First-principles data

crystal; space group; functional; remark; result
Rb2KCeF6; P21/c; r²SCAN+U; -; net magnetic moment μ 0.10 μ_B/atom
BaNiRuP2; I-4m2; DFT-r2SCAN; -; "magnitude of the Ni quadrupole coupling constant 0.789 MHz; highest Ni NQR frequency 0.394 MHz; principal component of the electric field gradient at the ruthenium site -0.73 ×10²¹ V/m²; (Vxx − Vyy)/Vzz at the Ru site 0.00; magnitude of the Ru quadrupole coupling constant 8.08 MHz; highest Ru NQR frequency 2.42 MHz"
ThCr2Si2-type RbCo₂Se₂; -; DFT-r2SCAN; -; "ratio of bulk to shear moduli (K/G) 1.55; speed of longitudinal sound waves 3.73 km s⁻¹; transverse sound velocity 2.20 km s⁻¹; Debye-averaged speed of sound 2.43 km s⁻¹; characteristic Debye temperature Θ 259 K; minimum lattice thermal conductivity 0.58 W/(m·K)"
La₂CoGe₃; P6/mmm; DFT-r2SCAN; -; "magnitude of the Ge quadrupole coupling constant 43.2 MHz; highest Ge NQR frequency 7.18 MHz"
Pd₂Pt₃Cu₃; C2/m; DFT-r2SCAN; metallic, and in good metals electrons carry most of the heat; "ratio of bulk to shear moduli (K/G) 3.38; speed of longitudinal sound waves 4.40 km s⁻¹; transverse sound velocity 2.03 km s⁻¹; Debye-averaged speed of sound 2.28 km s⁻¹; characteristic Debye temperature Θ 282 K; minimum lattice thermal conductivity 0.81 W/(m·K)"
Ca₆IrSb₂; P6̄2m; r²SCAN+rVV10; -; atomic volume 28.8 A^3/atom
Y₂MgVO₆; R3̄; r²SCAN+U; -; "TC 19 K; magnetic transition temperature (MFA) 25 K; ΘCW 25 K; magnon bandwidth 20 meV; Dsw 59 meV Å²; magnetic exchange stiffness (Aex) 0.21 pJ/m"
Ca8Rh2Pt; Cm; DFT-r2SCAN; -; atomic volume 29.4 A^3/atom
Sr2NiIrGe2; Ibam; r²SCAN+rVV10; -; "color coordinate L* 72; a* coordinate in CIELAB color space 6; colour coordinate b* 16; CIE 1976 a,b chroma 18"
SrAgCrF₆; P2₁/c; r²SCAN+U; -; "me* at 16° from [101] 0.95 m₀; b-axis electron effective mass 1.0 m₀; me* at 14° from [101̄] 1.1 m₀"
InTa₂Se₄; Imm2; r²SCAN+rVV10; -; ΔEf -0.83 eV atom⁻¹
CsKLiI₃; Cmcm; r²SCAN+rVV10; -; electron effective mass m* 0.35 m₀
Ca₂ScPt₄Ga₃; P4̄m2; DFT-r2SCAN; -; "σ_abs/V for a small spherical nanoparticle in water at λ = 400–700 nm 24 μm²/μm³; σ_abs/V for a small spherical nanoparticle in water at λ = 700–1350 nm 5.6 μm²/μm³"
hexagonal lithium phosphide; P6₃/mmc; DFT-r2SCAN; -; splitting of the top two valence bands 0.00 eV
Co₈O₂(TeO₆)(AsO₄)₂; P2₁/c; DFT-HSE06; -; "calculated Eg (direct) 2.47 eV; calculated band-gap energy (incl. SOC) 2.47 eV"
V₄Sn₂CN; P3̄m1; DFT-r2SCAN; -; average interband ε₂ between 800 and 2500 nm 38